Calculated properties

HSE06 predicts that a complex of scandium incorporated on the silicon sublattice and phosphorus incorporated on the silicon sublattice (Sc_Si–P_Si) in 4H-carborundum (4H polytype, charge +1, spin 1/2, on the quasi-cubic site of Si and the quasi-cubic site of Si, about C1 symmetry, nucleus: Si with 4 C at 1.86 to 1.90 Å, 1.88 Å from the atom with the most spin) (remark: the isotropic part lacks core polarization) has an isotropic ²⁹Si hyperfine coupling a of 26.9 MHz and an axial ²⁹Si hyperfine coupling b (A∥ = a + 2b) of -0.49 MHz.